DFT results

We ran r²SCAN ΔSCF on r²SCAN+rVV10 geometries on an F atom (in C2F3O2; bonded to C; one of 3 alike) of reacted CF3COOH (split into C2F3O2 (on Ti) and H (on N)) on bare (100) face of TiN (adsorbed at an areal density of 0.86/nm²) (remark: not checked against measurements; other products may be lower) and found that its F 1s initial-state shift vs. C-bound F in CF₃COOH(g), adsorbate-free surface work function added is -1.04 eV.

We ran r²SCAN ΔSCF on r²SCAN+rVV10 geometries on an F atom (in a molecule with no bond to the surface; bonded to Cl; F-Cl 1.67 Å) of intact adsorbed ClF3 on Ru(0001)-p(2×2)-O (θ = 1/4, hcp sites) (adsorbed at an areal density of 0.99/nm²) (remark: not checked against measurements; partly dissociated, with a bond stretched by over 18%; at best metastable, as a reacted form is lower) and found that its initial-state part of the F 1s shift (relative to F bonded to Cl in gaseous ClF3, 1.71 Å from its heavy neighbour, after adding the adsorbate-free surface's work function) is 0.84 eV.

We ran r²SCAN ΔSCF on r²SCAN+rVV10 geometries on an F atom (bonded to Xe; accepting an H bond from O) of intact adsorbed XeF2 on amorphous HfO2 with 6.7 OH per nm² (coverage 0.84 per nm²) (remark: not checked against measurements; one small patch, and a learned potential made the glass; at best metastable, as a reacted form is lower) and found that its F 1s CLS in the initial-state approximation, relative to F bonded to Xe in isolated XeF₂ molecules is 0.68 eV.

We ran r²SCAN ΔSCF on r²SCAN+rVV10 geometries on an F atom (bonded to W; one of 4 alike) of intact adsorbed WF6 on clean amorphous InGaZnO₄ surface (adsorbed at an areal density of 0.86/nm²) (remark: not checked against measurements; one small patch, and a learned potential made the glass; partly dissociated, with a bond stretched by over 18%; a bond of the surface opens) and found that its F 1s CLS in the initial-state approximation, relative to F bonded to W in isolated WF₆ molecules is -0.74 eV.